{"formula": "CoFeO4H2", "sg": "P-1", "xc": "r²SCAN", "magnetic moment [μB/atom]": 0.00}
{"formula": "IrTlS2", "sg": "P63/mmc", "xc": "r²SCAN+rVV10", "magnetic moment [μB/atom]": 0.00}
{"formula": "ZnCo2FeC", "sg": "C2/m", "xc": "r²SCAN", "remark": "the magnetic order is undecided", "magnetic moment [μB/atom]": 0.00}
{"formula": "AlScLi2", "sg": "Fm-3m", "xc": "GGA-PBE", "magnetic moment [μB/atom]": 0.00}